Simulation summary

formula & space group & case & functional & remark & result \\
\hline
monoclinic CoPt2RuSi4 & Pm, monoclinic & pressurized to 6 GPa & SCAN & - & N(E) within ~0.2 eV of EF 0.180 states/eV per atom; spin polarization near the Fermi level 25.31 %; maximum site-projected spin moment 0.240 μ_B \\
chalcopyrite ZnSiAs2 & - & (100) in-plane biaxial strain of -3% & PBEsol & doubtful & (100) out-of-plane strain 2.917 % \\
Si3C5 & - & nanosheet, strained -1.6% along both in-plane axes & PBE & - & E_strain 9.349 meV per atom; mean in-plane stress (σxx + σyy)/2 (negative in compression) -4.863 N/m \\
NbMoN2 & Pmm2 & - & PBE & - & average volume per atom 10.6 Å³/atom \\
TaNb3S8 & C2/m & at 5 GPa & BLYP & - & N(E) within ~0.4 eV of EF 0.621 states/eV per atom \\
B2 ZrRh & - & pressurized to 4 GPa & PBEsol & - & N(E) within ~0.2 eV of EF 0.912 states/eV per atom; mean Fermi velocity ⟨vF⟩ 5.714 10⁵ m/s \\
monoclinic VAs3O9 & Cc, monoclinic & - & PBE+U & - & length of lattice vector a 12.03 Å; unit-cell edge length b 7.092 Å; lattice parameter c 10.10 Å; conventional-cell β 93.00 degrees \\
In2PAs & P-4m2 & - & PET-OMat-S (machine-learned potential) & without LO-TO splitting & highest phonon wavenumber at q = 0 (without LO–TO splitting) 281 cm⁻¹ \\